Computed values

## ZrRuO$_{4}$ (I4$_{1}$md, tetragonal)
DFT (r2SCAN) results
bulk modulus B$_{0}$: 229 GPa